Computed values

Formula  Symmetry  System  expt.  Theory  Remark  Result
Na9Ta2VTe12  P3m1, No. 156  -  -  r2SCAN  -  E_f -0.8 eV per atom
MgBeGe2P3Sb  P1, No. 1  -  -  LDA  doubtful: it includes the strain energy of another functional's geometry  E_f -0.1 eV per atom
GaB2P2Sb  P3m1, No. 156  neutral missing Ga atom, 24-atom cell  -  mBEEF  -  calculated largest gap near EF 0.243 eV; calculated E_LUMO − E_HOMO 0.000 eV
In2S3  Pbam, No. 55  -  In2S3 (β, I41/amd): band gap 2.1 eV (indirect)  GW (G0W0@r²SCAN)  -  calculated largest gap near EF 2.194 eV; calculated E_LUMO − E_HOMO 2.194 eV
VSnSSe3  Pm  -  -  r²SCAN+D3(BJ)  -  E_f -0.6 eV per atom
TiAu3Zn2  P4/mmm  Li substituting for Zn, 1 in 8  -  LDA  -  D(E) averaged from about 0.4 eV below to about 0.4 eV above EF 0.594 states/eV per atom; spin polarization near the Fermi level 3.45 %; total spin moment ms of the cell 2.503 μ_B; maximum site-projected spin moment 0.577 μ_B
(010)-oriented KBr2 surface  C2/m, No. 12  4.9 Å film  -  PBEsol  -  E_vac − E_VBM 6.3 eV
Al3PAsSb  C2221, No. 20  -  -  MACE-MPA-0 (machine-learned potential)  -  V/N 24 A^3/atom
Cs3RbSc4S8  R3m, No. 160  -  -  SG4  doubtful: it includes the strain energy of another functional's geometry  ΔE_mix vs. R3m CsScS2 and R3m RbScS2 3.028 meV per atom
(100)-oriented SmNi2B2C surface  I4/mmm, No. 139  5.4 Å film  -  SevenNet-0 (machine-learned potential)  -  E_surf 1.6 J m-2
La3ZnIn2  P-3m1, No. 164  -  -  r2SCAN  -  a-axis lattice constant 5.525 Å; c 13.53 Å; theoretical density 6.607 g/cc; nearest-neighbor distance averaged over all atoms 3.338 Å; smallest interatomic separation 3.309 Å
LaZn2As2  P-3m1, No. 164  -  -  SevenNet-0 (machine-learned potential)  -  E_f -0.8 eV per atom
FeAl6Ge2  P-62m, No. 189  -  -  r2SCAN  -  a-axis lattice constant 6.709 Å; c 3.646 Å; theoretical density 4.241 g/cc; nearest-neighbor distance averaged over all atoms 2.474 Å; smallest interatomic separation 2.437 Å
Ru4Rh3Ni  P-6m2, No. 187  -  -  PBEsol  -  C33 564.7 GPa; C44 109.4 GPa; Poisson's ratio νH in the Hill approximation 0.294; polycrystalline longitudinal elastic wave velocity vl 6.405 km/s; transverse sound velocity vt of the polycrystalline aggregate 3.457 km/s; Debye temperature derived from elastic moduli 487.3 K
Hf3MoRu2  P4/mmm, No. 123  -  -  HISS  -  D(E) averaged from about 0.2 eV below to about 0.2 eV above EF 0.540 states/eV per atom
CaRhN  P42/mmc, No. 131  neutral missing Rh atom, 24-atom cell, from the pure elements  -  r²SCAN+SOC  -  E_form 2.1 eV
MgIn5Se8  I-4m2, No. 119  neutral missing Se atom (next to 3 In and 1 Mg), 28-atom cell  -  r²SCAN+SOC  -  D(E) averaged from about 0.4 eV below to about 0.4 eV above EF 0.194 states/eV per atom
ScHfPd4Ga2  P-6m2  neutral O interstitial, 32-atom cell  -  LDA  -  D(E) averaged from about 0.4 eV below to about 0.4 eV above EF 0.513 states/eV per atom
Mg2HgZn2Se5  R3m, No. 160  -  -  HSE06  -  a-axis lattice constant 4.163 Å; c 51.27 Å; theoretical density 5.016 g/cc; nearest-neighbor distance averaged over all atoms 2.529 Å; smallest interatomic separation 2.467 Å
(110)-oriented V2MoAu surface  P4/mmm, No. 123  6.6 Å film  -  r²SCAN+D3(BJ)+SOC  -  E_surf 2.7 J m-2
(110)-oriented Pd5Ag4Zn surface  P4/mmm, No. 123  6.0 Å film  -  r2SCAN  -  WF 4.8 eV
(010)-oriented KNaTl2O2 surface  Cm, No. 8  3.5 Å film  -  PBEsol  -  E_vac − E_CBM 1.4 eV
Ba2Au2Al6Si3  I4mm, No. 107  neutral missing Al atom (5-fold site), 26-atom cell, from the pure elements  -  r²SCAN+SOC  doubtful: it includes the strain energy of another functional's geometry  E_form 1.0 eV
CaIn2Ir4Sn4  I-42m  (001) surface, 14.5 Å film  -  r2SCAN  -  E_surf 1.6 J m-2